When HfPt2B2 (I4/mmm) is calculated with DFT-PBEsol, the average volume per atom is 12.4 A^3/atom. When β-elemental tin (I4$_1$/amd) ((110) biaxial strain, ε = +1%) is calculated with PET-OMAD-S (machine-learned potential), the E$_{strain}$ is 1.444 meV per atom and the mean in-plane stress (negative in compression) is 0.848 GPa. We ran DFT (r2SCAN) on MgAgInTe3 (Cm) and found that its lowest zone-centre optic mode frequency (negative when imaginary) is 30.64 cm⁻¹. When hexagonal Au$_2$B (P6$_3$/mmc) is calculated with DFT (r2SCAN), the average volume per atom is 14.5 A^3/atom.